Calculated properties

BEEF-vdW run on InAl3As3Bi in P3m1 finished: cell volume per atom = 27.6 Å^3/atom
DFT-r2SCAN run on CuPtZr6 in Pm-3 finished: E_form = -0.29 eV/atom
PET-OMat-S (machine-learned potential) run on TiRu2Hf in P4/mmm finished: E_form = -0.73 eV/atom
DFT-r2SCAN run on Hg5CdS2Se4 in P1, +1% (001) biaxial strain finished: longest Se bond length in the first coordination shell = 2.688 Å, lattice strain perpendicular to the (001) planes = -1.093 %
DFT-HSE06 run on InSc2N in R-3m finished: mean density of states in a window of roughly ±0.2 eV centred on EF = 0.400 states/eV per atom, average Fermi velocity = 5.804 10⁵ m/s, Hill-averaged shear modulus GH = 77.15 GPa, Hill-averaged Young's modulus = 187.6 GPa, C11 = 226.6 GPa, C12 = 62.54 GPa
DFT-r2SCAN run on InCu2Rh3 in P4/mmm, in the Rh3Zn2In lattice finished: mean density of states in a window of roughly ±0.2 eV centred on EF = 0.826 states/eV per atom, near-EF spin polarization = -45.52 %, largest atomic spin magnetic moment = 0.954 μ_B, polarization-averaged intraband plasma energy = 4.945 eV, intraband plasma frequency ωp (E ∥ ab) = 5.104 eV, ωp ∥ c = 4.609 eV
DFT-PBEsol run on Zn3BeSe4 in P-43m finished: D_calc = 5.177 g/cc, mean nearest-neighbour (NN) spacing = 2.323 Å, unit cell dimension a = 5.508 Å, Zn–neighbour distance averaged over the 4 closest atoms = 2.430 Å, Be–neighbour distance averaged over the 4 closest atoms = 2.259 Å
DFT-r2SCAN run on BeZn2STeSe in C2 finished: cell volume per atom = 21.5 Å^3/atom
PET-OMAD-S (machine-learned potential) run on MoNb2Si6 in C222 finished: bulk modulus B = 173 GPa
DFT-HSE06 run on AlTlZnSeTe3 in P1 finished: lowest q = 0 optical phonon frequency ν_opt (minus sign if imaginary) = 51.55 cm-1
DFT-HSE06 run on Ni2LaP2 in I4/mmm (remark: without LO-TO splitting) finished: highest phonon wavenumber at q = 0 (without LO–TO splitting) = 318 cm-1
rVV10 run on Sn2Se3 in R-3m finished: lowest q = 0 optical phonon frequency ν_opt (minus sign if imaginary) = 44.82 cm-1
DFT-r2SCAN run on In2AgLi3Cl6 in C2 finished: cell volume per atom = 23.3 Å^3/atom
DFT-r2SCAN run on CdZr2C in P63/mmc finished: phonon resistivity ρph perpendicular to c at T = 300 K = 19.82 μΩ-cm, c-axis electron-phonon resistivity at 300 K = 119.3 μΩ-cm, λ = 0.336, average distance an electron travels between collisions at 300 K = 6.580 nm
DFT-HSE06 run on Ni2AuIn in P4/mmm finished: E_form = -0.12 eV/atom
DFT-HSE06 run on MgBaOPo in P63mc finished: calculated bandgap energy = 2.58 eV
DFT (LDA) run on GaCaH5 in F-43m finished: average electron effective mass = 0.34 mₑ
BEEF-vdW run on AlZr2Sc in P4/mmm (remark: without LO-TO splitting) finished: highest phonon wavenumber at q = 0 (without LO–TO splitting) = 284 cm-1
PET-OMat-S (machine-learned potential) run on TaMg3N3 in Cmcm finished: cell volume per atom = 13.2 Å^3/atom
AM05 run on W3Ta2Nb in Amm2 (remark: doubtful: it includes the strain energy of another functional's geometry) finished: E_form = -0.06 eV/atom
Stillinger-Weber (force field) run on Zn3HgSTe3 in P3m1, +1.6% (10-10) biaxial strain finished: lowest q = 0 optical phonon frequency ν_opt (minus sign if imaginary) = 36.05 cm-1
rVV10 run on Sn2HfS4Se2 in Cm, +1.2% (001) biaxial strain finished: lowest q = 0 optical phonon frequency ν_opt (minus sign if imaginary) = 42.28 cm-1
mBEEF run on AlW2C in P63/mmc finished: mean density of states in a window of roughly ±0.2 eV centred on EF = 0.580 states/eV per atom
HISS run on Re2NbTa3 in P4/mmm finished: calculated bandgap energy = 0.00 eV
DFT-HSE06 run on SnAu2Mg in Fm-3m finished: E_form = -0.29 eV/atom
DFT-HSE06 run on double perovskite Sr2AlTaO6 in Fm-3m finished: calculated lowest direct bandgap = 5.274 eV
DFT-PBEsol run on MgSrAsBr in P4/nmm finished: bulk modulus B = 36 GPa
BEEF-vdW run on IrNi2Ge4 in R-3m finished: E_form = -0.19 eV/atom
DFT-HSE06 run on InZnIrZr in F-43m, +2% [110] uniaxial strain (remark: without LO-TO splitting) finished: highest phonon wavenumber at q = 0 (without LO–TO splitting) = 207 cm-1
r2SCAN+D3(BJ) run on Re3S4SeTe in Cm finished: Re–neighbour distance averaged over the 6 closest atoms = 2.468 Å
DFT-HSE06 run on BaB2HfO6 in R-3 finished: unit cell dimension a = 5.144 Å, cell parameter along the c axis = 17.18 Å, D_calc = 5.486 g/cc, mean nearest-neighbour (NN) spacing = 1.582 Å, smallest first-neighbour distance of boron = 1.369 Å, longest B bond length in the first coordination shell = 1.369 Å
DFT-HSE06 run on TiNiCoAl in F-43m (remark: doubtful: a missing or small moment may come from starting with too little spin, or none; without LO-TO splitting) finished: highest phonon wavenumber at q = 0 (without LO–TO splitting) = 337 cm-1